DFT results

Calculations on Sr$_2$TiGeO$_6$ (#123) with hybrid DFT (HSE06) yield a calculated minimum vertical gap between the valence and conduction bands of 4.21 eV and a calculated band gap with SOC of 4.08 eV.
Calculations on Mo$_6$Ni$_{16}$As$_7$ (#225) with DFT (r2SCAN) yield a theoretical density of 9.45 g cm⁻³, a ΔE vs. competing phases of 15 meV per atom, a cohesive energy of 4.61 eV atom⁻¹ and a DOS(E$_F$) of 0.65 per eV per atom.
With r2SCAN+rVV10, we obtain for Tl$_4$Al$_2$SiTe$_2$S$_5$ (#2) a bulk modulus B$_0$ of 18 GPa.
Calculations on La$_3$AlO$_6$ (#36) with r2SCAN+rVV10 yield a theoretical density of 5.82 g cm⁻³, a ΔE vs. competing phases of 44 meV per atom and a cohesive energy of 7.03 eV atom⁻¹.
With DFT (r2SCAN), we obtain for Ni$_2$TiSb (#225) a theoretical density of 8.51 g cm⁻³, a ΔE vs. competing phases of 197 meV per atom, a cohesive energy of 4.49 eV atom⁻¹ and a DOS(E$_F$) of 0.46 per eV per atom.
Calculations on the (112) surface of Th4AgHg (I422) with r2SCAN+rVV10 yield a surface energy per unit area of 1.4 J/m2.
Calculations on LiMgSiS (R-3m) with hybrid DFT (HSE06) yield a calculated energy band gap of 0.9 eV.
Calculations on the (112) surface of Cu2GeSeS2 (Imm2) with DFT (r2SCAN) yield a surface energy per unit area of 0.5 J/m2.